DFT results

- β-Si3N4(0001) with OH and NH coverages of 6.0 and 6.0 nm⁻², etch step (*N)2(*NH)SiF + HF(g) + HF(g) → (*N)(*NH)SiF2 + *NH + HF(g) (HF breaking the Si-N back bond (to *N), with a second HF as the proton's relay), periodic slab with a lateral area of 1.50 nm²: RPBE//r2SCAN+rVV10 (remark: r2SCAN+rVV10 missed its lab check on barriers; the surface is metastable, as it has a lower form) forward barrier from the adsorbed state 1.37 eV
- H/Ge(110) at a coverage of one H on every top-layer Ge atom, etch step (*Ge)(*GeH)2Ge(OCH3) + HCl(g) → (*Ge)(*GeH)GeCl(OCH3) + *GeH2 (HCl breaking the Ge-Ge chain bond), periodic slab with a lateral area of 1.36 nm²: r2SCAN+rVV10 (remark: this method missed its lab check on barriers) forward barrier from the adsorbed state 1.84 eV, energy of the transition state with respect to the infinitely separated reactants 1.46 eV, back-reaction barrier 0.98 eV
- SiO2 (amorphous, OH coverage 4.1 nm⁻²), reaction O-H* + Ta(NMe2)5 → O-Ta(NMe2)4* + HNMe2 (first ligand exchange), periodic cell with a 1.45 nm² cross section: HSE06-D3(BJ)//r2SCAN+rVV10 with a ωB97M-V cluster correction (remark: r2SCAN+rVV10 missed its lab check on barriers; a barrierless path may exist; a lower path may exist; one patch of a glass that a learned potential made) forward barrier from the adsorbed state 0.07 eV, barrier height measured from the separated reactants -1.17 eV, backward activation energy from the adsorbed product complex 0.86 eV, overall kinetic barrier (largest E_later − E_earlier over all pairs of states, counting desorption) 0.38 eV